Simulation summary

Within PBEsol, hexagonal BaMgAu (No. 189) is found to have a cell volume per atom of 28 Å^3/atom.